compound & symmetry & system & functional & remark & result & experiment \\
\hline
V15WC8 & Cm & - & r²SCAN & - & shear modulus G 115 GPa; Young's modulus 298 GPa & - \\
Sr2AuN & Cmcm, No. 63 & - & r²SCAN & - & elongation of the equilibrium crystal shape 1.16; equilibrium crystal shape (ECS) flatness 1.112; area fraction of the dominant facet family in the Wulff shape 37 %; Wulff-shape surface energy Σγ_hkl A$_{hkl}$/ΣA_hkl 0.56 J/m²; ΔE$_f$ (5 nm particle) -0.634 eV atom⁻¹; ECS sphericity 0.87 & - \\
MnIrSi & Pnma & (201) surface & r²SCAN & - & surface formation energy 1.99 J/m² & - \\
tetragonal LaAlSi (lanthanum aluminum silicide) & I4$_1$md & (110) surface & r²SCAN & - & electron work function 3.62 eV & - \\
zinc-blende AlP & F-43m & - & GW (G0W0 from r²SCAN) & - & calculated energy band gap 2.65 eV & band gap = 2.45 eV (zincblende, 298 K, indirect) \\
ScTi2PtN & Cmcm & - & r²SCAN & - & bulk modulus K 168 GPa & - \\
hexagonal Hf$_5$Ge$_3$B & P6$_3$/mcm & (10-10) surface & r²SCAN & - & surface formation energy 1.73 J/m² & - \\
orthorhombic cupric selenide & Cmcm & - & r²SCAN+rVV10 & - & net magnetization 0.00 μ_B/atom & - \\
Zn5Te4Se & P3m1 & interstitial Li & r²SCAN & - & volume change on inserting one Li atom 18.2 Å3; M$_{tot}$(host cell + one Li atom) − M$_{tot}$(host cell) 0.00 μ_B & - \\
triclinic MgCd$_7$Al$_8$Sb$_8$Te$_8$ & P1 & (2-15) surface & r²SCAN & - & surface formation energy 0.43 J/m² & - \\
orthorhombic Mg$_2$CdTeSe$_2$ & Cmc2$_1$ & - & r²SCAN & - & net magnetization 0.00 μ_B/atom & - \\
rhombohedral Fe-Ga compound Fe$_3$Ga$_2$ & R-3m & He in an interstitial position (He$_\text{i}$) & r²SCAN & - & binding energy for single-He insertion -1.08 eV; volume change on inserting one He atom 5.2 Å3; M$_{tot}$(host cell + one He atom) − M$_{tot}$(host cell) 0.60 μ_B & - \\
LaPt2Be2 & I4/mmm & no spin & r²SCAN & - & density 10.84 g cm⁻³; cohesive energy 5.43 eV atom⁻¹; DOS at the Fermi level 0.447 per eV per atom & - \\
LaTi2Rh2 & I4/mmm & - & r²SCAN & - & net magnetization 0.00 μ_B/atom & - \\
tetragonal BiThTe (bismuth thorium telluride) & P4/nmm & (110) surface & r²SCAN & - & electron work function 3.49 eV & - \\
Fe8PdGa7Te8O48 & C2 & (11-1) surface & r²SCAN & - & surface formation energy 1.02 J/m² & - \\
K8Ag8Bi7ScCl40 & P-1 & - & HSEsol & - & formation enthalpy -1.29 eV atom⁻¹ & - \\
hexagonal Ba-Sn compound BaSn$_3$ & P6$_3$/mmc & (0001) surface & r²SCAN & - & surface formation energy 0.35 J/m² & - \\
MgGa2GeN4 & I-42m & interstitial Li & r²SCAN & may include the filling of a band & binding energy for single-Li insertion -1.70 eV; voltage for inserting one lithium atom -1.70 V & - \\
monoclinic PbGe$_3$S$_4$ & Pm & - & the study of doping limits (r²SCAN+rVV10, against HSE06's band edges) & - & E$_C$ − E$_F$ at the n-type doping limit 0.60 eV & - \\
TmIrO4 & P2/c & - & r²SCAN & - & density 9.69 g cm⁻³; energy relative to competing phases 82 meV/atom; DOS at the Fermi level 0.20 per eV per atom & - \\
monoclinic NiTeO$_4$ & P2$_1$/c & start: r²SCAN & spin-polarised G0W0 from r²SCAN & - & G0W0 quasiparticle energy of the lowest unoccupied d level measured from E$_C$ (r2SCAN start) 1.65 eV & - \\
L12 Ni$_3$Ge & - & (111) surface & r²SCAN & - & electron work function 4.91 eV & - \\
hexagonal Gd-Ni-Zn compound GdNiZn & P-62m & (10-10) surface & r²SCAN & - & surface formation energy 1.35 J/m² & - \\